Calculated properties

We ran r²SCAN on YNiCu [P-6m2] and found that its electronic density of states at the Fermi level N(EF) is 0.71 per eV per atom.
When monoclinic KMoSbO5 [P21/c, No. 14] is calculated with r²SCAN, the zz component of the K electric-field-gradient tensor in its principal axis system is -1.64 ×10²¹ V/m², the η of the EFG at K is 0.84, the K NQCC (absolute value) is 2.39 MHz, the K NQR frequency ν_NQR (highest line) is 1.33 MHz, the zz component of the Mo electric-field-gradient tensor in its principal axis system is -2.66 ×10²¹ V/m² and the η of the EFG at Mo is 0.79.